Crystal & Symmetry & Case & Functional & Remark & Result \\
\hline
bixbyite In$_{2}$O$_{3}$ & Ia$\bar{3}$, #206 & carbon–silicon complex (C$_{O}$–Si$_{In}$) & HSE06 & C_O–Si_In(+4) has rearranged away from the named sites; C_O–Si_In(+3) has rearranged away from the named sites & E(4+/3+) - E$_{VBM}$ 1.99 eV; E$_{CBM}$ - E(4+/3+) 0.61 eV \\
Ba4 O10 Pt1 Ti2 & Cmce, #64 & niobium substitutional on titanium (Nb$_{Ti}$) & HSE06 & - & E(+/-) - E$_{VBM}$ 2.47 eV; E$_{CBM}$ - E(+/-) 1.23 eV \\
As2 Zn1 & P4$_{3}$2$_{1}$2, #96 & oxygen substitutional on arsenic (O$_{As}$), 8b (0.0, 0.98, 0.87) & DD-RSH-CAM & - & E(+/0) - E$_{VBM}$ 0.83 eV; E$_{CBM}$ - E(+/0) 0.90 eV; E(0/-) - E$_{VBM}$ 0.94 eV; E$_{CBM}$ - E(0/-) 0.79 eV \\
ZnBr2 & I41/acd & interstitial H & r2SCAN+rVV10 with HSE06 band edges & - & E(+/-) - E$_{VBM}$ 2.55 eV; E$_{CBM}$ - E(+/-) 1.97 eV \\